DFT results

compound  space group  case  functional  remark  hole effective mass (harmonic mean over directions) [m_e]  observed
fluorite TiO2  Fm-3m  -  PBE  -  0.573  TiO2 (anatase, I41/amd): hole mass 0.8 m_e (298 K)
InAlP2  P3m1  +3% uniaxial strain along [1-100]  LDA  -  0.234  -
cubic MgCdAl4O8  F-43m, No. 216  -  LDA  doubtful  1.069  -
orthorhombic ScHO2  Cmc21, No. 36  -  r2SCAN+D3(BJ)  doubtful  1.089  -